First-principles data

rock-salt AgCl in Fm-3m, -1.6% axial strain in the [111] direction; DFT (r2SCAN); energy relative to the unstrained cell: 0.273 meV/atom; uniaxial stress, positive in tension: -0.251 GPa
CaScTaCu2 in I-4m2; PET-MAD-S 1.6 (machine-learned potential) (remark: doubtful: it relaxed to a cell whose proportions differ from the given one's by over 8%; without LO-TO splitting); highest zone-center phonon: 252 cm-1
monoclinic HgSSnTe in C2/m; DFT (r2SCAN); density: 7.403 g/cm³; mean distance to the nearest neighbour: 2.867 Å; lattice constant a: 13.78 Å; lattice constant b: 4.171 Å; lattice constant c: 7.519 Å; β of the conventional cell: 96.16 °
tetragonal GeIn2MgN4 in I-42m; DFT (PBEsol); elastic constant C13: 122.5 GPa; elastic constant C33: 175.7 GPa; elastic constant C44: 100.4 GPa; Poisson's ratio (Hill average): 0.302; longitudinal speed of sound in a polycrystal: 6.273 km/s; transverse speed of sound in a polycrystal: 3.338 km/s
rock-salt InSe in Fm-3m, +2.25% equibiaxial strain in (001), other strain components zero; PET-OMAD-S (machine-learned potential) (remark: without LO-TO splitting); highest zone-center phonon: 104 cm-1 [measured: unstrained InSe (γ (3R), R3m): highest zone-centre phonon 225 cm⁻¹ (single crystal, A1 nonpolar mode, Raman scattering)]
orthorhombic AlGe2O6Ta in Pmm2; DFT (PBEsol); lowest optical phonon at the zone centre (negative if imaginary): -228.6 cm⁻¹; mean electronic relative permittivity: 6.079; long-wavelength refractive index (mean over directions): 2.466
Ti2TaZrN4 in I4/mmm; MACE-MPA-0 (machine-learned potential); shear modulus (Hill average): 105.2 GPa; Young's modulus (Hill average): 278.6 GPa; elastic constant C11: 504.6 GPa; elastic constant C12: 140.3 GPa; elastic constant C13: 134.1 GPa; elastic constant C33: 542.0 GPa
hexagonal CuGe2La2Pd in P-6m2, external pressure of 6 GPa; hybrid DFT (HSE06); lowest optical phonon at the zone centre (negative if imaginary): -39.18 cm⁻¹
rhombohedral H4TeY2 in R-3m; hybrid DFT (HSE06) (remark: doubtful); hole mass (harmonic mean over directions): 0.155 m_e
orthorhombic Be3HgS2Se2 in Pmm2; DFT (PBEsol); formation energy: -0.70 eV/atom
tetragonal La6O2Zr3 in I4/mmm; MACE-MPA-0 (machine-learned potential); formation energy: -0.68 eV/atom
rhombohedral Cl6MgSn in R-3; hybrid DFT (HSE06); theoretical smallest direct gap: 3.650 eV
monoclinic BiI6Rh in C2, -0.75% axial strain in the [100] direction; rVV10; lowest optical phonon at the zone centre (negative if imaginary): 20.36 cm⁻¹
orthorhombic Cd3Se2Te3Zn2 in Imm2; r²SCAN+D3(BJ)-ATM+SOC (remark: doubtful: it includes the strain energy of another functional's geometry); formation energy: -0.60 eV/atom
monoclinic Hg4SSe3 in Cm; revM11; theoretical band gap: 3.86 eV
rhombohedral Mo3NbTi in R3m; MACE-MPA-0 (machine-learned potential); lowest optical phonon at the zone centre (negative if imaginary): 193.9 cm⁻¹